## orthorhombic ZrGe₂SiO₈ (Imm2)
SevenNet-l3i5+D3(BJ) (machine-learned potential) results
volume: 10 Å³ per atom

## trigonal Ge₃C (P3m1)
vdW-DF-C09 results
formation energy: 0.6 eV per atom

## wurtzite AlP (P6₃mc), +3% strain along [112̄0], no Poisson relaxation
PET-OMat-S (machine-learned potential) results
energy relative to the unstrained cell: 8.430 meV/atom
uniaxial stress, positive in tension: 4.196 GPa

## rhombohedral Zn₃Cd₂SeTe₄ (R3m), -1.6% strain applied along the [11̄00] axis
DFT-PBEsol results
volume: 29 Å³ per atom

## tetragonal WMgSr₂O₆ (P4/mbm)
DFT-PBEsol results
volume: 13 Å³ per atom

## monoclinic SnGeTe₂ (Cm)
DFT-r2SCAN results
formation energy: -0.1 eV per atom

## trigonal Al₃B₃N₅P (P3m1), at 2 gigapascals
PBE+D3 results
calculated band gap: 0.0 eV

## trigonal NbTaC₂ (P3m1)
DFT-PBEsol results
remark: doubtful
density of states within about 0.4 eV of the Fermi level: 0.445 states/eV per atom

## tetragonal Pb₃Si (P4̄m2)
SevenNet-0 (machine-learned potential) results
remark: doubtful: it relaxed to a cell whose proportions differ from the given one's by over 8%
volume: 37 Å³ per atom

## cubic SnRb₂Cl₆ (Fm3̄m), at 1 gigapascals
RPBE results
mean electron effective mass: 0.47 electron masses

## orthorhombic GaCuCl₄ (Cmmm)
DFT-HSE06 results
calculated band gap: 1.5 eV

## orthorhombic TiMoHfN₃ (Imm2), constrained to the HfZrTiN₃ lattice
DFT-PBE results
mean distance to the nearest neighbour: 2.192 Å
mean distance from the Mo site to its 6 nearest neighbours: 2.273 Å

## hexagonal Mg₄PI₅ (P6̄2m)
DFT-PBE results
remark: without LO-TO splitting
highest zone-center phonon frequency: 374 cm⁻¹

## rhombohedral Co₃MoGeSi₃ (R3), at 4 gigapascals
DFT-PBEsol results
density of states within about 0.2 eV of the Fermi level: 0.731 states/eV per atom

## NaLi2H3 (P-3m1), +2% uniaxial strain along [11-20]
DFT-PBEsol results
mean transverse strain: -0.252 %

## trigonal Sc₂Ge₂Se₂S₃ (P3m1), (0001) biaxial strain, ε = +1%
r2SCAN+rVV10 results
energy relative to the unstrained cell: 1.745 meV/atom
mean in-plane stress, positive in tension: 1.275 GPa

## trigonal Al₃PAsSb (P3m1)
DFT (LDA) results
formation energy: -0.3 eV per atom

## Mo3Ir (Pm-3n)
DFT-PBEsol results
formation energy: -0.1 eV per atom

## orthorhombic VHfSi₂ (Pmmm)
DFT-r2SCAN results
formation energy: -0.3 eV per atom

## monoclinic AlGa₃O₆ (Cm), +1% strain applied along the [001] axis
GFN1-xTB (tight binding) results
energy relative to the unstrained cell: 0.596 meV/atom
uniaxial stress, positive in tension: 1.735 GPa

## tetragonal SnSiC₂ (P4̄m2), (110) biaxial strain, ε = -1.5%
DFT-PBEsol results
volume: 13 Å³ per atom

## MoTe₂, 2D sheet, +4.8% uniaxial strain along the shortest lattice vector
DFT (LDA) results
remark: without LO-TO splitting
highest zone-center phonon frequency: 296 cm⁻¹

## monoclinic Ga₆PNAs₃Sb (Cm), (010) biaxial strain, ε = -1%
DFT-PBE results
lattice constant a: 16.95 Å
lattice constant b: 3.980 Å
lattice constant c: 7.859 Å
density: 5.212 g/cm³
mean distance to the nearest neighbour: 2.315 Å
shortest distance from As to its first shell of neighbours: 2.403 Å

## γ-Ge3N4 (Fd-3m), +2% uniaxial strain along [110], other dimensions held
PET-OMAD-S (machine-learned potential) results
energy relative to the unstrained cell: 5.620 meV/atom
uniaxial stress, positive in tension: 9.018 GPa